With r2SCAN+rVV10, we obtain for the monoclinic MoO<sub>2</sub>(10-1)/orthorhombic BaSiN<sub>2</sub>(010) interface (remark: this method failed a lab check: work of separation) a work of separation of 0.91 J/m². Calculations on LaSi on Si(001), with segregated Te with r2SCAN yield an interface energy of 0.45 J/m².